Computed values

Within r2SCAN+rVV10, PbPtSe [Pca21] is found to have a bulk modulus B of 110 GPa. Within r²SCAN, cubic IrSn₂ [Fm3̄m, #225] (treated as non-magnetic) is found to have a bulk modulus B of 129 GPa. Within GGA-PBE, TmCoNi2Be2 [Cmmm] is found to have a bulk modulus B of 144 GPa. monoclinic TlP [P2₁/c, #14] was studied in r2SCAN+rVV10, where its bulk modulus B equals 26 GPa. Within r²SCAN, cubic MgNiSn [F4̄3m, #216] is found to have a bulk modulus B of 87 GPa. Within r²SCAN, CoPS [P21/c] (no spin) is found to have a bulk modulus B of 156 GPa. KAgO2 [Cmcm] was studied in r2SCAN+rVV10, where its bulk modulus B equals 39 GPa. tetragonal MgCu₅Al₂ [P4/mmm, #123] was studied in GGA-PBE, where its bulk modulus B equals 109 GPa.